## gaseous CHI3⁻, doublet, anion of: triiodomethane
ωB97X-D3(BJ) results
zero-point energy EZP: 0.406 eV
harmonic frequency of the softest vibrational mode: 36 cm⁻¹
highest harmonic frequency ω_max: 3180 cm⁻¹

## monoclinic ZrO2 (P2_1/c, No. 14), (N_O–V_O) defect complex, charge state +1, at two O sites coordinated by 3 Zr at 2.05–2.16 Å and 4 Zr at 2.15–2.27 Å, respectively
r²SCAN results
remark: such values missed their lab check, which had only other elements
initial-state Zr 3d ΔBE referenced to the defect-free host (1 atom, distance to defect center 1.9 Å, algebraic minimum over 2 nonequivalent sites at that distance): -0.19 eV
initial-state Zr 3d core-level binding energy shift relative to the pristine crystal for an atom 1.9 Å from the defect center (higher value of 2 inequivalent site types at that distance): -0.09 eV
Zr 3d EB(defective) − EB(pristine) in the initial-state picture for an atom 2.7 Å from the defect centre: 0.10 eV
Zr 3d EB(defective) − EB(pristine) in the initial-state picture for an atom 3.2 Å from the defect centre: 0.23 eV
Zr 3d EB(defective) − EB(pristine) in the initial-state picture for an atom 3.3 Å from the defect centre: 0.33 eV
Zr 3d EB(defective) − EB(pristine) in the initial-state picture for an atom 5.1 Å from the defect centre: 0.39 eV

## amorphous In-Ga-Zn oxide (In:Ga:Zn = 1:3:2), Zn atom (bonded to 4 O at 1.92 to 2.07 Å), defect-free, quenched sample 7
LAK on r2SCAN geometries results
remark: such values missed their lab check; a learned potential made the glass
C_Q(⁶⁷Zn): 22.9 MHz

## ScGe (Cmcm, No. 63), axis convention c < a < b
RPBE + Boltzmann transport with electron-phonon scattering results
remark: the same calculation in r2SCAN missed its lab check on Hall coefficients for a constant mean free path; so anisotropic that a polycrystal's value can lie far from the mean
ordinary Hall coefficient R0 at 295 K in a weak field parallel to a (negative for electron-like carriers): -0.696 ×10⁻¹⁰ m³/C
ordinary RH at 295 K (H ∥ b, low-field limit, negative if electron-like): 4.40 ×10⁻¹⁰ m³/C
weak-field ordinary Hall constant at 295 K for a c-axis field (positive if hole-like): 12.0 ×10⁻¹⁰ m³/C
ordinary Hall coefficient R0 in the weak-field limit at 295 K, averaged over directions (negative for electron-like carriers): 5.25 ×10⁻¹⁰ m³/C
phonon-limited Hall mobility at 295 K from direction-averaged transport coefficients: 22 cm²/Vs

## Cl at the Σ9 symmetric tilt GB in bcc Mo with boundary plane (114) and tilt axis [1-10], interstitial solute, areal density 2.37 nm⁻²
PBEsol + Landauer transport results
remark: the same calculation in r2SCAN missed its lab check on pure metals' clean boundaries
additional specific resistance due to the solute: 0.182 fΩ m²
resistance-area product: 1.02 fΩ m²
electron reflection coefficient R (mean): 56.5 %
specific Landauer conductance (per unit area): 0.5515 ×10¹⁵ S/m²

## 4H-SiC, Cr_Si, at the k site of Si, total magnetic moment 2 μ_B for q = 0 and 3 μ_B for q = -1
HISS results
remark: such values missed their lab check
classical (Franck-Condon) emission energy for radiative electron capture at charge 0: 0.79 eV
Franck-Condon photoionization energy for electron release from charge -1: 1.70 eV
Eem for hole capture at q = -1 (vertical, if radiative): 1.98 eV
E_opt (vertical), hole photoionization to the valence band from charge 0: 2.89 eV

## amorphous In2O3 with one O atom replaced by F, replacing O that was bonded to In at 2.09, 2.14, 2.21 and 2.27 Å, Fermi energy at the conduction band edge, with respect to ½F2 and ½O2
HSE results
remark: a learned potential made the glass; not checked against measurements; one site in one model
formation energy of the defect in the +1 charge state: -1.55 eV

## GaN:Y (33.3 cat%), layered hexagonal structure with the layers fixed flat, zero external stress, random alloy modelled by one Ga32Y16N48 SQS
r2SCAN+rVV10 results
remark: not checked against measurements
energy relative to the wurtzite-type (B4) structure: 250.6 meV per formula unit

## substrate-free HfO2 film 6 cation layers thick, cut parallel to the (001) plane of the monoclinic P21/c crystal, each surface carrying 3 added H2O per 26 Å²
one-shot HSE06 on r2SCAN+rVV10 orbitals and geometries results
remark: not checked against measurements; some molecules are loosely bound and turn easily; sensitive to the arrangement of H; the k-mesh can miss a band edge
ionization energy averaged over both surfaces: 7.82 eV
depth of the conduction band minimum below the vacuum level, averaged over both faces: 1.94 eV
calculated VBM–CBM gap (counting any surface states): 5.89 eV

## a-In–Ga–Zn–O with cation ratio In:Ga:Zn = 2:1:1, In atom (bonded to 5 O; 3.90 Å from the defect) at an O vacancy holding one H (charge -1; as H on metal; the missing O was bonded to 1 In and 2 Ga; nearest metals Ga at 1.8 Å, In at 2.1 Å, Ga at 2.7 Å, In at 3.2 Å and Zn at 3.3 Å)
r²SCAN results
remark: such values missed their lab check, which had only other elements; a learned potential made the glass; it may ionize in a larger cell; metals trap two of the electrons, and in HSE06 such forms are almost never as stable as charge +1; includes a lasting rearrangement of the glass
¹¹⁵In NQCC (C_Q): -260 MHz
electric field gradient asymmetry parameter: 0.70

## AlI3 adsorbed on Al-terminated θ-CuAl2(001) precovered with 3.8 (Cp) per nm², simulation cell of 1.83 nm² in the surface plane
rev-vdW-DF2 results
remark: the surface itself rearranges; the search may have missed a lower arrangement of the layer
longest intra-adsorbate Al-I bond length: 2.56 Å

## C2H6 adsorbed on TiN(111), with a full layer of O in the places of the next N, and H on one O in three, coverage 1.08 per nm², intact
rev-vdW-DF2 results
remark: not checked against measurements; an idealized termination
Ead (negative values indicate attraction to the surface): -0.25 eV

## Si(100)-(2×1), with one OH and one H on each dimer, and every OH on the same side of the row, reaction O-H* + SiH2Cl2 → O-SiH2Cl* + HCl (first ligand exchange), 1.18 nm² cell
r2SCAN+rVV10 results
remark: its k-points omit Γ, so the gap may be too wide
lowest unoccupied eigenvalue of the final-state slab (E_vac = 0, any gas-phase product removed): -3.44 eV

## 3-atom W cluster on W(110), with half a layer of O in threefold hollows (2×1), putative ground state, reactive adsorption included
r2SCAN+rVV10 results
remark: it reacts with the surface, and a lower structure may well be missing
minimum W–W distance within the cluster: 2.91 Å
nearest-neighbor distance to a surface O atom: 1.81 Å
Bader charge transfer from the cluster to the support (positive when the cluster loses electrons): 3.19 e
total Hirshfeld spin moment of the cluster: 0.0 μB
E_adh (vs. isolated cluster at its as-adsorbed geometry, positive if bound): 17.99 eV

## excess fluorine atom in a-WSi2, in one cell, at the most stable site, with nearby atoms Si 1.68, Si 2.22, W 2.81 Å away
r²SCAN results
remark: a learned potential made the glass
Bader atomic charge q(F): -0.94 e
approximate partial volume of F: 11.1 Å^3
largest shift in a host atom's position (one silicon atom): 0.92 Å

## the reaction SiH3N(CH3)2* → SiH2N(CH3)2* + H* on Ni-terminated δ-Ni2Si(100) (axes b < a < c) precovered with 1.3 iPr-amd per nm², 1.57 nm² cell, iPr-amd: N,N'-diisopropylacetamidinate
harmonic transition-state theory on rev-vdW-DF2 results
remark: this method missed its lab check on clean surfaces' barriers; the layer rearranges into a higher form than its reference, and a lower one may exist; may be too fast, as any rise to the separated fragments isn't counted
common logarithm of the reaction probability per surface collision from the gas phase at 300 °C, layer blocking not included: 0.0

## monoclinic Ga2O3, As_O, O site with 4 Ga ligands, mean bond length 2.01 Å, net spin moment 0 μB when the charge is +3 and 1 μB when it is +2, metastable geometry at charge +2
DD-r2SCAN results
remark: it has rearranged away from the named sites; one charge is never the lowest (negative U); the carrier changes its orbital on the way; the host also self-traps holes; from an extrapolated curve; such barriers missed their lab check, and real ones can be far lower
Marcus barrier for valence-band hole capture by the +2 charge state: 0.58 eV

## gaseous Ti(SiCl3)Cl3, name: trichloro(trichlorosilyl)titanium
ωB97M-V without VV10//ωB97X-D3(BJ) results
dipole moment μ: 1.40 D

## perovskite SrTiO3/SrHfO3 (111) superlattice, layers 1 and 1 cation planes thick, unstressed P21/c cell, pseudo-cubic axes ordered a ≤ b ≤ c
GGA-PBEsol results
remark: not checked against measurements
a: 3.975 Å
cell parameter along the b axis: 3.987 Å
lattice parameter c: 3.987 Å
unit-cell volume per formula unit (V/Z): 63.19 Å^3
average M–X–M angle between connected octahedra: 162.6 deg
greatest deviation of any interaxial angle from 90°: 0.1 deg

## amorphous In-Zn oxide (In:Zn = 1:3), Zn atom (neighbours O at 2.00, 2.00, 2.02 and 2.06 Å; H at 1.84 Å; nearest metal Zn at 2.85 Å; 1.84 Å from the defect) at interstitial H (charge 0; as H on metal; nearest metals Zn at 1.7 Å, Zn at 1.8 Å, Zn at 2.8 Å, Zn at 2.9 Å and In at 2.9 Å)
r²SCAN results
remark: a learned potential made the glass; the structure isn't a minimum in HSE06; the isotropic part lacks core polarization; this form is never the stable one in HSE06
isotropic part of the ⁶⁷Zn hyperfine interaction: -23.1 MHz
⁶⁷Zn HFC tensor principal value of least magnitude: -11.1 MHz
principal ⁶⁷Zn hyperfine coupling constant of intermediate magnitude: -26.2 MHz
principal value of A(⁶⁷Zn) with the largest magnitude: -31.9 MHz

## clean (001) surface of C54-phase TiSi2 compared with an amorphous SiO2 surface bearing 4.1 OH/nm², initial uptake of tricarbonyl(trimethylenemethane)ruthenium after the inhibitor butanethiol (100 Pa; a full layer wherever it stays), under 10 Pa of precursor
transition-state theory on r2SCAN+rVV10 (no better than guessing on published processes) results
remark: this method missed its lab check on sticking probabilities; first steps on ideal surfaces, not a film's selectivity; one patch of a glass that a learned potential made; the reference surface relaxed to a lower form; the slab has a lower form; this approach missed its lab check on selectivity; uptake on TiSi2(001) is rough
log10 of the uptake rate on TiSi2(001) over that on SiO2 at 150 °C: -38.9

## amorphous In-Ga-Zn oxide (In:Ga:Zn = 4:2:3), O atom (bonded to 1 In and 2 Ga; 2.10 Å from the defect) at an O vacancy holding two H (charge +2; as one H on metal and a hydroxyl; the missing O was bonded to 3 In; nearest metals In at 2.1 Å, In at 2.5 Å, Zn at 2.8 Å, In at 2.9 Å and Zn at 3.4 Å)
HSE06 on r2SCAN geometries results
remark: such values missed their lab check; a learned potential made the glass
¹⁷O quadrupolar coupling constant C_Q: 4.27 MHz

## α-PbO2-type TiO2 with 2 N for O and 1 O vacancy in 16 formula units, most stable configuration found, fully relaxed cell, P1 symmetry
r2SCAN+rVV10 results
remark: not checked against measurements; the α-PbO2-type cell's phonons weren't tested
mean Ti–X distance (X = bonded atom): 1.939 Å
effective coordination number (ECN) of titanium: 5.4

## a-In–Ga–Zn–O with cation ratio In:Ga:Zn = 2:1:2, O atom (bonded to 1 In, 1 Ga and 1 Zn; 3.26 Å from the defect) at an O vacancy (charge 0; the missing O was bonded to 1 In, 1 Ga and 2 Zn; nearest metals Zn at 1.5 Å, Ga at 1.7 Å, In at 1.9 Å, Zn at 2.6 Å and Zn at 3.6 Å)
r²SCAN results
remark: not checked against measurements; a learned potential made the glass; with the core hole its sign may differ
initial-state O 1s core-level shift (CLS) from the mean O binding energy in the defect-free film: -0.04 eV
initial-state O 1s core-level shift (CLS) from the same atom's binding energy in the pristine structure: -0.06 eV